Simulation summary

GGA-PBE gives Sn2Si3CGe4 (space group Cm) (remark: doubtful: it includes the strain energy of another functional's geometry) a ΔE_mix vs. Imm2 Si₅CGe₄ and Imm2 Sn₅CGe₄ of 56.84 meV/atom.